| compound | symmetry | case | lab value | method | remark | result |
|---|---|---|---|---|---|---|
| CoGa5 | I4/mcm, no. 140 | neutral gallium vacancy defect (VGa) (9-fold site), 24-atom host supercell | - | DFT-r2SCAN | - | near-Fermi-level density of states (DOS, window half-width ≈ 0.4 eV) 0.366 states/eV per atom |
| pyrochlore In2Si2O7 | - | - | - | SevenNet-0 (machine-learned potential) | - | isotropic aggregate V_P 7.549 km/s; shear sound speed (polycrystalline) 3.748 km/s; Debye characteristic temperature from elastic data 583.5 K |
| orthorhombic AgAlO2 | - | substitutional phosphorus on the oxygen site (PO) (3-fold site), 1 of 16 replaced | - | BLYP | doubtful: it includes the strain energy of another functional's geometry | substitution energy E_sub 4.83 eV |
| PtO2(0 0 1) surface | Pa-3, no. 205 | 4.9 Å thick film | - | DFT-r2SCAN | - | mean distance to the closest neighbouring atom 1.890 Å; extent of the slab's atomic coordinates along the surface normal 4.410 Å; smallest interatomic separation 1.889 Å |
| MgTiNi4 | F-43m, no. 216 | substitutional gold on the nickel site (AuNi), 1 of 16 replaced | - | DFT-PBEsol | - | substitution energy E_sub 0.45 eV |
| CaPdCuZn | R3m, no. 160 | - | - | PET-OMat-S (machine-learned potential) | - | lowest optical phonon frequency at Γ (imaginary shown as negative) 79.19 cm⁻¹ |
| Sc2Te3 | C2/m | (010) surface, 12.2 Å film | - | DFT (LDA) | - | electron affinity (EA) 4.43 eV |
| 2H-SiC | P63mc, no. 186 | - | band gap 3.3 eV (2H, indirect) | DFT-HSE06 | - | calculated largest E_g near the Fermi energy 3.165 eV; calculated gap between the highest occupied and lowest unoccupied levels 3.165 eV |
| BaPbTiSnO6 | Pmmm | - | - | DFT-r2SCAN | - | V/N 13.2 Å3/atom |
| Mg2Cd3S3Se2(1 0 0) surface | Imm2, no. 44 | 4.2 Å thick film | - | AM05 | - | calculated energy band gap 2.49 eV |
| Cd2HgS2Se | Cmc21 | - | - | DFT-PBEsol | - | formation energy per atom -0.48 eV atom⁻¹ |
| La3CrAlS7 | P63, no. 173 | substitutional chlorine on the sulfur site (ClS) (site 1 of 3), 1 of 14 replaced | - | DFT-r2SCAN | - | substitution energy E_sub 0.47 eV |
| NaPSe3(0 1 0) surface | C2/m, no. 12 | 15.3 Å thick film | - | DFT-HSE06 | - | ionisation energy 5.05 eV |
| LaRh2P2(1 0 0) surface | I4/mmm, no. 139 | 4.1 Å thick film | - | DFT-HSE06 | - | work function 3.93 eV |
| CoIn2Te4 | C2, no. 5 | - | - | PBEsol+DMFT | - | largest local d moment surviving at long times in the paramagnet 1.766 Bohr magnetons; max. d-shell μ_inst 1.964 Bohr magnetons |
| Ga2AlP2Sb | Cm, no. 8 | - | - | GW (G₀W₀@r2SCAN) | - | calculated energy band gap 1.47 eV |
| SrPd2Bi2 | P-1 | neutral Pd vacancy (9-fold site), 30-atom cell, from the pure elements | - | DFT-PBEsol | - | defect formation energy 0.85 eV |
| K2H2SeS | P1 | - | - | WC | doubtful: it includes the strain energy of another functional's geometry | KHSe–KHS mixing energy (Cc endmembers as reference) 0.580 meV atom⁻¹ |
| RuCo2Ni(11-20) surface | P-6m2, no. 187 | 7.7 Å thick film | - | DFT (LDA) | - | work function 4.46 eV |
| CsClF2(0 1 0) surface | C2/m, no. 12 | 12.1 Å thick film | - | PBEsol+D3 | - | ionisation energy 5.98 eV |
| Ti4AgZn | P4/mmm, no. 123 | - | - | DFT-r2SCAN | - | near-Fermi-level density of states (DOS, window half-width ≈ 0.2 eV) 0.644 states/eV per atom |
| Nb2Pd9Bi | P4/mmm, no. 123 | substitutional tungsten on the niobium site (WNb), 1 of 4 replaced | - | r2SCAN-L | - | near-Fermi-level density of states (DOS, window half-width ≈ 0.4 eV) 0.812 states/eV per atom |
| Mn2As | - | (110) thin film, slab thickness of about 8 Å | - | optPBE-vdW | doubtful | work function 4.59 eV |
| BaPb3 | R-3m | (0001) surface, 14.2 Å film | - | optB88-vdW | - | near-Fermi-level density of states (DOS, window half-width ≈ 0.2 eV) 0.527 states/eV per atom |
| Cu3Al4 | R-3m | (11-20) surface, 7.0 Å film | - | DFT (LDA) | - | near-Fermi-level density of states (DOS, window half-width ≈ 0.2 eV) 0.426 states/eV per atom |
| Al5AsP3Sb | Cm, no. 8 | - | - | DFT-PBEsol | - | empirical Vickers hardness estimate 6.075 GPa; isotropic aggregate V_P 6.415 km/s; shear sound speed (polycrystalline) 3.582 km/s; Debye characteristic temperature from elastic data 420.7 K |
| Y8C3NSe4 | R-3m | - | - | DFT-r2SCAN | - | a 7.490 Å; c lattice constant 19.58 Å |
| Y3Cu4Si4 | Immm, no. 71 | - | - | DFT-PBEsol | - | near-Fermi-level density of states (DOS, window half-width ≈ 0.4 eV) 0.248 states/eV per atom |
| ScNiCu | I4mm | (110) surface, 6.8 Å film | - | DFT-r2SCAN | - | work function 3.65 eV |
| SrAu2Ga2 | P4/nmm, no. 129 | neutral carbon interstitial (C_i), pure-element reservoirs, 30-atom supercell | - | BEEF-vdW | doubtful: it includes the strain energy of another functional's geometry | defect formation energy 3.11 eV |
| TiFeP(0 0 1) surface | Pnma, no. 62 | 13.4 Å thick film | - | DFT-PBEsol | - | magnetic moment 0.17 μ_B/atom |
| AuCu5Sn4 | P1 | neutral H interstitial, 30-atom cell, from the pure elements | - | DFT-PBEsol | - | defect formation energy 0.41 eV |